Simulation summary

Rb$_2$LiCrI$_6$ (No. 164) by MS0 (remark: doubtful) → electron effective mass 1.06 electron masses
YZrNO$_2$ (No. 24) by mBJ → electron effective mass 0.69 electron masses
ordered Ga$_{0.6}$Al$_{0.4}$As (No. 119), -1.5% strain applied along the [100] axis by r2SCAN → electron effective mass 0.10 electron masses
BiAlBr$_6$ (No. 148) by PBEsol → electron effective mass 0.96 electron masses
chalcopyrite CuBSe$_2$, (001) biaxial strain, ε = -1.5% by PBEsol → electron effective mass 0.43 electron masses
ordered AlP$_{0.2}$As$_{0.8}$ (No. 44) by LAK (remark: doubtful) → electron effective mass 0.35 electron masses
NaAg2AlCl6 (R3, no. 146) by r2SCAN → electron effective mass 0.37 electron masses
Hg$_2$Cd$_2$S$_3$Se (No. 25) by SCAN → electron effective mass 0.04 electron masses